DFT-r2SCAN predicts that Ca4PdO6 in R-3c has a net moment of 0.0 μB per atom.
rev-vdW-DF2 predicts that 2H-niobium disulphide has a net moment of 0.0 μB per atom.
DFT-r2SCAN predicts that GaNbNi2 in P63/mmc (remark: the magnetic order is undecided) has a net moment of 0.1 μB per atom.
DFT-PBEsol predicts that PtGe2 (platinum digermanide) in Pnnm has a net moment of 0.0 μB per atom.
DFT-r2SCAN predicts that Ga3ZnPr in I4mm (remark: 4f moments left out) has a net moment of 0.0 μB per atom.
DFT-r2SCAN gives Al3PdTa2 in P63/mmc a net moment of 0.0 μB per atom.
DFT-HSE06 predicts that Nb3Sc11O24 in P1 has a net moment of 0.0 μB per atom.
DFT-r2SCAN predicts that Ga3Ni7Li2 in Fmmm has a net moment of 0.0 μB per atom.
DFT-HSE06 predicts that Ca4SrO5 in C2/m has a net moment of 0.0 μB per atom.
DFT-r2SCAN predicts that In12Au7Ba2 in P-6 has a net moment of 0.0 μB per atom.
r²SCAN+rVV10 gives HgRb2GeTe4 in I-42m a net moment of 0.0 μB per atom.
DFT-HSE06 predicts that HgAg2SiSe4 in Pmn21 has a net moment of 0.0 μB per atom.